Calculated properties

Within HSE06 ΔSCF on r²SCAN+rVV10 geometries, a C atom (in C13H17HfO; bonded to 3 C and Hf; one of 2 alike) of reacted Hf(MeCp)2Me(OMe) (split into C13H17ClHfO (with Cl from the slab, with no bond to the surface) and CH3 (on Si)) on Si(100)-(2×1), with one Cl on each dimer atom (coverage 0.42 per nm²) (remark: its lab check passed, but had no case like this; other products may be lower) is found to have a C 1s BE (vs. E_vac of the adsorbate-free surface, one-point calibration to experiment) of 289.58 eV.
One impact of a neutral 25 eV Ar atom on fluorinated monoclinic HfO₂(1̄11) at a coverage of 18.3 F nm⁻² (incident at 55° from the normal, on a line that passes 1.85 Å from F 1.2 Å above the top and 0.91 Å from F 0.9 Å above the top, slab at 0 K) was studied in r2SCAN meta-GGA (remark: not checked against measurements; one trajectory, not a mean), where its reaction energy for initial slab + free projectile → relaxed slab + outgoing species at rest equals 0.63 eV.
Within CCSD(T)//ωB97X-D3(BJ), the gas-phase dissociation TaFCl4 → TaCl4 + F (remark: not checked against measurements) is found to have a BDE at 0 K of 5.36 eV.
The recoil ejection of TiCl from the surface of initially bare TiN(100), then modified (added Cl: 5.6 per nm²) (kick along the outward normal to the group TiCl as a whole, which has 5 Ti-N bonds to the surface and whose Ti lies 2.25 Å below the highest atom, 0.71 nm² cell at 0 K, one trajectory after a recoil of 8.294 eV) was studied in r²SCAN molecular dynamics, where its maximum displacement magnitude among slab atoms when the TiCl has just cleared the surface equals 0.33 Å.
Within r²SCAN+rVV10, the reaction Se-Se + HBr → Se-Br + H-Se of one molecule with one Se-Se bond in glassy GeSe₂ (avg. over 3 typical bond sites) (remark: barely checked against measurements; a learned potential made the glass; probably about 0.2 eV too low, to judge by coupled cluster on molecules; many such bonds gave no path; at some sites the attacked bond doesn't fully break) is found to have an activation barrier ΔE‡ referenced to the molecule's most stable precursor state at the bond of 1.44 eV.
Within HSE06 hybrid DFT, the Hᵢ-Ta_Zr associate in m-ZrO₂ (lowest-energy configuration for each charge state) (remark: the pair may not be bound; not checked against measurements) is found to have an ε(0/2+) − Ev of 3.74 eV, a dε(+2/0)/dP, referenced to the VBM of -1 meV/GPa and a pressure coefficient of the energy separation from the (+2/0) level up to the CBM of -2 meV/GPa.
An O atom (in C11H20O2; bonded to C, and to Si of the surface; accepting an H bond from O) of reacted 2,2,6,6-tetramethyl-3,5-heptanedione (enol) (inserted into a surface Si-N bond) on a-Si₃N₄ with 4.3 NH₂/nm² and 4.3 NH/nm² (surface concentration Γ = 0.43 nm⁻²) was studied in PBEsol ΔSCF on r²SCAN+rVV10 geometries (remark: not checked against measurements; one small patch, and a learned potential made the glass; the surface is metastable, as it has a lower form; other products may be lower), where its core-level O 1s binding-energy shift (relative to O bonded to C in gaseous Hthd) equals -1.32 eV.
Within r²SCAN ΔSCF on r²SCAN+rVV10 geometries, a Ga atom (in a molecule with no bond to the surface; bonded to 3 C) of intact adsorbed GaEt3 on bare Rh(111) (coverage 1.01 per nm²) (remark: its lab check passed, but had no case like this; its calibration, in a metal, may not carry over; at best metastable, as a reacted form is lower; a charge-transfer final state, so the main line may lie higher) is found to have a BE(Ga 2p3/2) relative to the Fermi edge with single-line experimental calibration of 1117.11 eV.
Within r²SCAN+rVV10, the etch step CH3Cl(g) → CH3 (on 1 O) + Cl (on 3 Y) (CH3Cl breaking its C-Cl bond) on pristine bixbyite Y₂O₃(111) (periodic slab with a lateral area of 1.94 nm²) is found to have a chlorine–carbon separation in the transition state for the bond that breaks of 2.55 Å and a lower bound for the imaginary wavenumber at the transition state of 470 cm-1.
The Y_Hf-La_Hf associate in ordered Hf₀.₅Zr₀.₅O₂ (Pc, no. 7) (polar orthorhombic phase, Hf and Zr in alternate (001) planes, charge -1, spin 1/2, about C1 symmetry, nucleus: La with 8 O at 2.29 to 2.98 Å, part of the defect, 2.29 Å from the atom with the most spin) was studied in PBEsol on HSE06 geometries (remark: this charge is never the stable one), where its site spin magnetisation (Voronoi-cell integration) equals 0.038 electrons.
Within RPBE//rev-vdW-DF2, the reaction Ir(C2H4)2(acac)* → Ir(CH3C(O)CC(CH3)O)(C2H4)2* + H* on Ir(111) precovered with 7.4 Si per nm² (1.61 nm² cell, acac: acetylacetonate) is found to have an activation energy (Ea) relative to the adsorbed reactant state of 1.37 eV and an Ea,app (from the gas-phase reactant) of 0.22 eV.
Cl on O's site next to N on O's site in beta-Ga2O3 (C2/m) (charge +1, spin 1/2, on the O site with 3 Ga at a mean 1.91 Å and the O site with 3 Ga at a mean 1.87 Å, about C1 symmetry, nucleus: Ga with 1 N at 1.93 Å, 4 O at 1.93 to 2.12 Å and 1 Cl at 2.41 Å, 1.93 Å from the atom with the most spin) was studied in r²SCAN on HSE06 geometries, where its ⁶⁹Ga nuclear quadrupole coupling eQV_zz/h equals -29.7 MHz and its site spin magnetisation (Voronoi-cell integration) equals -0.006 electrons.
Within DFT-LDA, Pca2₁ ZrO₂ with Mg on 6.25% and Mo on 6.25% of the cation sites (stress-free, single Zr₂₈Mg₂Mo₂O₆₄ special quasirandom structure, collective polarization reversal through the nonpolar tetragonal intermediate) (remark: not checked against measurements) is found to have a polarization reversal barrier of 26.0 meV per formula unit, an energy difference between the reversed and initial states at fixed dopant positions of -1.1 meV per formula unit and a spontaneous polarisation along c, taken as half the switched charge of 56.4 μC/cm².
An H atom (neighbours Ga at 1.79 Å (which has 3 O), In at 1.94 Å (5 O); nearest O at 2.59 and 2.61 Å) at an O vacancy holding one H (charge -1; as H on metal; the missing O was bonded to 2 Ga; nearest metals Ga at 1.4 Å, Ga at 1.7 Å, Ga at 2.6 Å, In at 2.9 Å and In at 3.5 Å) in amorphous In-Ga mixed oxide with a molar In-to-Ga ratio of 1:2 was studied in LAK on r²SCAN geometries (remark: such values missed their lab check, which had only other elements; a learned potential made the glass; metals trap two of the electrons, and in HSE06 such forms are almost never as stable as charge +1), where its ²H quadrupolar coupling constant (C_Q) equals 0.048 MHz and its electric-field-gradient (EFG) asymmetry η equals 0.45.
Within DD-PBE0 on HSE06 geometries, the Zn_Ge defect in rutile GeO₂ (P4₂/mnm, no. 136) (charge -1, spin 1/2, about D2h symmetry, nucleus: Ge with 6 O at 1.87 to 1.92 Å, 3.42 Å from the atom with the most spin, mean of 4 alike) is found to have a ⁷³Ge quadrupolar coupling constant of 13.5 MHz and a site spin magnetisation (Voronoi-cell integration) of -0.001 electrons.
Within r2SCAN meta-GGA, the Rh_In defect in ordered In₀.₂₅Al₀.₇₅P (P4̄3m, no. 215) (alloy with an ordered atomic arrangement) is found to have a net atomic charge of Rh from Bader analysis, defect charge state +2 of 0.03 e, a net atomic charge of Rh from Bader analysis, defect charge state +1 of 0.05 e, a net atomic charge of Rh from Bader analysis, defect charge state -1 of 0.07 e and a net atomic charge of Rh from Bader analysis, defect charge state -2 of -0.07 e.
Within r²SCAN-D4//ωB97X-D3(BJ), the gas-phase dissociative ionization e⁻ + YCl2(SMe) → YCl2 + SMe⁺ (rearranged) + 2 e⁻ (remark: not checked against measurements) is found to have a thermodynamic threshold (T = 0 K) of 11.68 eV.
SnS2 (P-3m1) (1T polytype, in tension along [10-10], other stresses relaxed) was studied in r²SCAN+rVV10 (remark: past the first instability in r2SCAN+rVV10), where its E_strain at tensile strain ε = 15% equals 138.3 meV/atom, its E_strain at tensile strain ε = 17.5% equals 173.8 meV/atom, its E_strain at tensile strain ε = 18.8% equals 191.3 meV/atom and its E_strain at tensile strain ε = 20% equals 208.3 meV/atom.
the reactant complex of the gas-phase protolysis Ti(CH3CH(CH3)O)4 + HI → Ti(CH3CH(CH3)O)3I + CH3CH(CH3)OH (spin singlet) was studied in PBE0-D3(BJ)//ωB97X-D3(BJ) (remark: not checked against measurements), where its ΔH(298 K) relative to separated reactants equals -43.5 kJ mol⁻¹.
Within PBEsol ΔSCF on r²SCAN+rVV10 geometries, a C atom (in C3H9Si; bonded to 3 H and Si; one of 3 alike) of reacted SiMe3Cl (split into C3H10OSi (with OH from the slab, with no bond to the surface) and Cl (on Ga)) on GaN(0001) surface with 3/4 of the topmost Ga atoms terminated by OH and the remaining 1/4 by H₂O (surface concentration Γ = 0.95 nm⁻²) (remark: not checked against measurements; the slab has an unscreened polarization field; the surface is metastable, as it has a lower form; other products may be lower) is found to have a C 1s BE shift referenced to C attached to 3 H and one Si in chlorotrimethylsilane vapor of -1.00 eV.
Within PW6B95-D3(BJ)//ωB97X-D3(BJ), gas-phase silyl group transfer between IrCl(CO)₃ and Si₂Cl₆ producing Ir(SiCl₃)(CO)₃ and SiCl₄ (remark: not checked against measurements) is found to have a relative enthalpy ΔH of the singlet TS in step 1 of 2 at 298 K (separated reactants as zero) of 93.0 kJ mol⁻¹.
Within ωB97X-D3(BJ), gaseous MgCp(OtBu) (name: (tert-butoxo)(cyclopentadienyl)magnesium) is found to have a Mg–C distance (center to ligand) of 2.302 Å, a Mg–O distance of 1.768 Å and an angle subtended at Mg by the cyclopentadienyl ring centre and the O atom of 180 deg.
Within HSE06 hybrid DFT, Cr on Sb's site in stibnite Sb2S3 (Pnma) (on the 4c site with 5 S neighbours at a mean 2.70 Å) (remark: this method missed its lab check) is found to have a highest stable charge state of 0.00 e.
Within ωB97M-V//ωB97X-D3(BJ), the reaction of Cu(dmap)2 with CH₃ in the gas phase to form Cu(CH₃N(CH₃)CH₂C(CH₃)O)(dmap) + CH₄ (dmap: 1-dimethylamino-2-propoxide) (remark: spin-contaminated) is found to have an Eckart transmission coefficient for the highest-energy transition state at 100 °C of 2.1, an Eckart transmission coefficient for the highest-energy transition state at 200 °C of 1.6, an Eckart transmission coefficient for the highest-energy transition state at 300 °C of 1.4 and an Eckart transmission coefficient for the highest-energy transition state at 400 °C of 1.2.
the MoCl₄···SiHCl reactant complex on the gas-phase insertion pathway to Mo(SiHCl₂)Cl₃ (S = 1) was studied in r²SCAN-D4//ωB97X-D3(BJ) (remark: not checked against measurements), where its ΔH(298 K) relative to separated reactants equals -91.2 kJ mol⁻¹.
gaseous Ta(SiMe3)Cl4 (name: tetrachloro(trimethylsilyl)tantalum) was studied in G0W0@ωB97X-D3(BJ)//ωB97X-D3(BJ) (remark: not checked against measurements), where its IE of occupied level 13, numbered from the top with degenerate levels merged equals 14.1 eV, its IE of occupied level 14, numbered from the top with degenerate levels merged equals 14.5 eV, its IE of occupied level 15, numbered from the top with degenerate levels merged equals 14.6 eV, its IE of occupied level 16, numbered from the top with degenerate levels merged equals 14.8 eV, its IE of occupied level 17, numbered from the top with degenerate levels merged equals 15.9 eV and its IE of occupied level 18, numbered from the top with degenerate levels merged equals 22.2 eV.
Within rev-vdW-DF2, an ordered monolayer of the phosphonic acid C11H25O4P (R-PO(OH)2 → RPO3H* + H*, R = 11-hydroxyundecyl, H* on a surface anion) on pristine (101̄0) face of AlN (remark: this kind of calculation missed its lab check; at one density or more, protons moved, so the layer isn't quite the equation's product; at one density or more, the molecules pull a cation off the surface, and may etch it) is found to have a surface density that minimises the energy per adsorbed molecule (2.59, 3.24 and 4.32 compared) of 3.24 molecules/nm².
Within r²SCAN+rVV10 with HSE06 band edges, Mo on Hf's site in 1T-HfS2 (P-3m1) (in the growth that favours it most, with chemical potentials relative to the elements of -2.67 eV for Mo and -5.1 eV for Hf) (remark: not checked against measurements) is found to have a defect formation energy at the valence band maximum (q = +2) of 0.88 eV, a defect formation energy at the valence band maximum (q = +1) of 1.16 eV and a defect formation energy at the valence band maximum (q = 0) of 1.59 eV.
Within r2SCAN meta-GGA, an O atom (bonded to 1 Ga and 3 Zn; to 1 Ga and 2 Zn without the defect; 3.69 Å from the defect) at an O vacancy (charge 0; the missing O was bonded to 1 Ga and 3 Zn; nearest metals Ga at 1.4 Å, Zn at 1.7 Å, Zn at 2.0 Å, Zn at 2.3 Å and Zn at 3.4 Å) in amorphous Ga-Zn mixed oxide with a molar Ga-to-Zn ratio of 1:5 (remark: not checked against measurements; a learned potential made the glass; with the core hole its sign may differ) is found to have an initial-state O 1s core-level shift (CLS) from the mean O binding energy in the defect-free film of -0.01 eV and an initial-state chemical shift of the O 1s XPS binding energy from the same atom's defect-free value of 0.21 eV.
Within r2SCAN meta-GGA, an O atom (bonded to 4 In; 3.71 Å from the defect) at an O vacancy with one H 2.3 Å away (charge -1; as H on metal; the missing O was bonded to 3 In; the metals nearest to the vacant site are In at 1.3 Å, In at 2.0 Å, In at 2.5 Å, In at 3.7 Å and In at 3.8 Å) in amorphous In-Ga mixed oxide with a molar In-to-Ga ratio of 3:1 (remark: not checked against measurements; a learned potential made the glass; the structure isn't a minimum in HSE06; it may ionize in a larger cell; metals trap two of the electrons, and in HSE06 such forms are almost never as stable as charge +1; without the cell's charged background, about 0.2 eV higher per unit of positive charge; with the core hole its sign may differ) is found to have an initial-state O 1s core-level shift (CLS) from the mean O binding energy in the defect-free film of -0.21 eV and an initial-state chemical shift of the O 1s XPS binding energy from the same atom's defect-free value of 0.10 eV.
The V_C-F_C associate in 4H-SiC (one C(h) and one C(k) site, total magnetic moment 1 μB in charge state +2 and 0 μB in charge state +1, metastable configuration for charge +2) was studied in DD-r²SCAN (remark: it has rearranged away from the named sites; such values missed their lab check), where its vertical emission energy for radiative capture of an electron by the defect in charge state +2 equals 2.00 eV, its vertical photoionization energy for electron emission from charge state +1 equals 3.25 eV, its vertical optical emission energy, defect to valence band, charge +1 before capture equals 0.26 eV and its vertical absorption energy for exciting a valence band electron to the defect at charge +2 equals 1.50 eV.
Within r2SCAN meta-GGA, an O atom (neighbours Ga at 1.78 Å (which has 4 O), Ga at 1.89 Å (4 O), Zn at 1.93 Å (4 O); 3.51 Å from the defect) at an O vacancy with one H 4.2 Å away (charge -1; as H on metal; the missing O was bonded to 2 In and 1 Zn; the metals nearest to the vacant site are In at 1.6 Å, In at 1.8 Å, Zn at 2.2 Å, Zn at 2.6 Å and In at 3.4 Å) in reduced-density amorphous InGaZnO₄ (ρ = 5.24 g cm⁻³) (remark: such values missed their lab check; a learned potential made the glass; metals trap two of the electrons, and in HSE06 such forms are almost never as stable as charge +1) is found to have a ¹⁷O quadrupole coupling constant (C_Q) of 5.18 MHz and an electric-field-gradient (EFG) asymmetry η of 0.46.